DFT results

A15 Nb3Al (space group Pm-3n), Y substituting for Nb, 1 in 24 | PET-OMat-S (machine-learned potential) | energy of substitution: 1.08 eV
TiSn3S4Te4 (space group Cm), neutral S vacancy (site 3 of 3), 24-atom cell, from the pure elements | MS-B86bl (remark: doubtful: it includes the strain energy of another functional's geometry) | energy of formation: 0.07 eV
InGaAl3P5 (space group P1), neutral Ga vacancy, 40-atom cell, from the pure elements | DFT-HSE06 (remark: doubtful: it includes the strain energy of another functional's geometry) | energy of formation: 5.82 eV
HfCrS2Te2 (space group P2/m) | rev-vdW-DF2 (remark: doubtful: the k-mesh, or the interpolation on it, may be too coarse) | electronic density of states near the Fermi level (within about 0.2 eV): 0.444 states/eV per atom | spin polarisation of the electronic states near the Fermi level: 53.13 %
RbCrCl3 (space group C2/c), (110) surface, 12.0 Å film | r2SCAN+rVV10 (remark: not the ground state) | surface energy: 0.20 J m-2
MgScAu2, (110) slab, ca. 9 Å thick, outermost gold exchanged for silver | DFT (LDA) | electronic density of states near the Fermi level (within about 0.2 eV): 0.652 states/eV per atom
FeRu5Sn6 (space group C2/m) | DFT-PBEsol | net spin moment: 0.37 μB per atom
Sc2AlInN4 (space group Pm) | GAM | effective mass of electrons: 0.36 m_e
Rh4NiZnIn2 (space group P4/mmm), Ag substituting for Zn, 1 in 4 | DFT-r2SCAN | energy of substitution: 1.38 eV
NbW3S5Te3 (space group P3m1), neutral W-on-Te antisite (site 1 of 3), 36-atom cell | MS1 | electronic density of states near the Fermi level (within about 0.4 eV): 0.397 states/eV per atom
Zn6Te5Se (space group I222) | Stillinger-Weber (force field) (remark: doubtful: it relaxed to a cell whose proportions differ from the given one's by over 8%) | bulk modulus: 84 GPa
TaCo2 (space group Fd-3m), rhenium on the tantalum site, 1/8 substitution | DFT-HSE06 (remark: doubtful) | total spin magnetic moment of the cell: 34.98 μB